Computed values

formula	space group	functional	lowest optical phonon at the zone centre (negative if imaginary) [cm⁻¹]
Mg4MnSe4Te	I-4	PET-OMat-S (machine-learned potential)	70.90